bare (0001) β-Si<sub>3</sub>N<sub>4</sub>, F atom (in F3W; bonded to W; one of 2 alike) of the adsorbed product of the step WF5* → WF4* + F* (earlier: WF6 dissociates at its bond to F), at a coverage of 0.67/nm² | r²SCAN+rVV10 (remark: the surface is metastable, as it has a lower form; the product may have lower forms) | bond length F-W 1.87 Å | height above the adsorbate-free surface's top heavy atom 2.1 Å